{"formula": "GaInPAs", "sg": "Pmm2", "case": "at 2 gigapascals", "xc": "r2SCAN", "volume [Å³ per atom]": 23.5}
{"formula": "Ag2InH5", "sg": "Cmcm", "xc": "PBEsol", "density of states within about 0.4 eV of the Fermi level [states/eV per atom]": 0.122}
{"formula": "InGaTeS", "sg": "Cm", "case": "Cm order with 50% unlike pairs", "xc": "HSE06+D3", "computed band gap [eV]": 0.95}
{"formula": "HfPt2SSe5", "sg": "Cm", "xc": "HSE06+D3", "volume [Å³ per atom]": 22.5}
{"formula": "HfTiRh6In4", "sg": "Amm2", "case": "-2% biaxial strain in the (001) plane", "xc": "r2SCAN", "longest distance from Rh to its first shell of neighbours [Å]": 3.345, "strain normal to the (001) plane [%]": 2.239}
{"formula": "RhNiP", "sg": "P4/nmm", "xc": "WC", "computed band gap [eV]": 0.00}
{"formula": "Au5Sn", "sg": "R32", "xc": "PBEsol", "density of states within about 0.2 eV of the Fermi level [states/eV per atom]": 0.272}
{"formula": "SnO2", "sg": "Fd-3m", "case": "ε_[110] = -2.4%, uniaxial", "xc": "HSE06", "computed smallest direct gap [eV]": 3.701, "energy relative to the unstrained cell [meV/atom]": 4.661, "uniaxial stress, positive in tension [GPa]": -4.003, "experimental value": "unstrained SnO2 (rutile, P42/mnm): band gap = 3.5 eV"}
{"formula": "Cd2Hg4Se3S3", "sg": "P1", "xc": "Stillinger-Weber (force field)", "volume [Å³ per atom]": 26.5}
{"formula": "CaAl2As2", "sg": "P6_3/mmc", "case": "in the unit cell of CaTl2As2", "xc": "PBEsol", "elastic constant C44 [GPa]": 23.94, "Poisson's ratio (Hill average)": 0.093, "longitudinal speed of sound in a polycrystal [km/s]": 4.517, "transverse speed of sound in a polycrystal [km/s]": 3.026, "elastic Debye temperature [K]": 324.9}
{"formula": "Sc8Te3Se9", "sg": "C2", "case": "biaxially strained by +1.5% in the (010) plane", "xc": "HSE06", "longest distance from Te to its first shell of neighbours [Å]": 2.935, "strain normal to the (010) plane [%]": -0.960}
{"formula": "Au3Cu2", "sg": "R-3m", "xc": "r2SCAN", "volume [Å³ per atom]": 15.5}
{"formula": "Ba2EuSb2", "sg": "P-3m1", "xc": "PET-OMat-S (machine-learned potential)", "remark": "without LO-TO splitting", "highest zone-center phonon frequency [cm⁻¹]": 117}
{"formula": "Fe4Ni3", "sg": "I4/mmm", "case": "ε_[001] = -2.4%, uniaxial", "xc": "PET-OMat-S (machine-learned potential)", "energy relative to the unstrained cell [meV/atom]": 3.403, "uniaxial stress, positive in tension [GPa]": -3.762}
{"formula": "BaNiPdP4", "sg": "I-4m2", "case": "ε_[100] = -0.5%, uniaxial", "xc": "PBEsol", "volume [Å³ per atom]": 18.2}
{"formula": "NiBiF5", "sg": "C2/c", "case": "up-up-down-down magnetic structure", "xc": "HSE06", "largest spin moment on one atom [μB]": 1.793, "energy relative to the parallel start [meV per Ni atom]": -5.853}
{"formula": "Ga6AlN2As5", "sg": "Cm", "xc": "B1WC", "computed smallest direct gap [eV]": 0.853}
{"formula": "TaNb5Mo6", "sg": "Immm", "case": "biaxially strained by +3% in the (100) plane", "xc": "r2SCAN", "computed band gap [eV]": 0.00}
{"formula": "BaAgLiSe2", "sg": "Cmme", "xc": "PBEsol", "bulk modulus [GPa]": 45}
{"formula": "NbAu", "sg": "P4/mmm", "xc": "PET-OMat-S (machine-learned potential)", "volume [Å³ per atom]": 17.7}
{"formula": "Ir2SbAsS2", "sg": "P21", "xc": "PET-OMAD-S (machine-learned potential)", "volume [Å³ per atom]": 17.2}
{"formula": "Mg3CdO4", "sg": "R-3m", "xc": "MACE-MPA-0 (machine-learned potential)", "remark": "without LO-TO splitting", "highest zone-center phonon frequency [cm⁻¹]": 573}
{"formula": "La5Si4", "sg": "C2/m", "xc": "HSE06", "computed band gap [eV]": 0.00}
{"formula": "W2N3Br3", "sg": "Pm", "xc": "HSE06", "density of states within about 0.2 eV of the Fermi level [states/eV per atom]": 0.245}
{"formula": "Cs6OSe2", "sg": "P-3m1", "xc": "LDA", "volume [Å³ per atom]": 34.2}
{"formula": "PbS", "sg": "I4/mmm", "xc": "TASK", "remark": "doubtful", "onset of strong absorption (10 per μm) [eV]": 2.550, "extinction coefficient at 589 nm": 0.251}
{"formula": "Np2Te5", "sg": "P4_2/nmc", "case": "ε_[110] = +1.5%, uniaxial", "xc": "r2SCAN", "computed band gap [eV]": 0.00}
{"formula": "Cs3AlF6", "sg": "I4/mmm", "xc": "SevenNet-l3i5+D3(BJ) (machine-learned potential)", "remark": "without LO-TO splitting", "highest zone-center phonon frequency [cm⁻¹]": 578}
{"formula": "4H-SnS2", "sg": "P63mc", "case": "-2% uniaxial strain along [11-20]", "xc": "r²SCAN+D3(BJ)", "median energy of the optical transitions [eV]": 5.916, "energy relative to the unstrained cell [meV/atom]": 3.867, "uniaxial stress, positive in tension [GPa]": -2.689}
{"formula": "Sc4PbAsTe2", "sg": "P2/m", "xc": "PBEsol", "lowest optical phonon at the zone centre (negative if imaginary) [cm⁻¹]": 64.97}
{"formula": "SnGeSe2", "sg": "P4/mmm", "xc": "LDA", "shear modulus (Hill average) [GPa]": 42.63, "Young's modulus (Hill average) [GPa]": 104.5, "elastic constant C11 [GPa]": 117.9, "elastic constant C12 [GPa]": 63.26, "elastic constant C13 [GPa]": 8.85, "elastic constant C33 [GPa]": 172.6}
{"formula": "HfSn4S4Se6", "sg": "P3m1", "case": "biaxially strained by +2% in the (0001) plane", "xc": "LDA", "energy relative to the unstrained cell [meV/atom]": 7.137, "mean in-plane stress, positive in tension [GPa]": 2.494}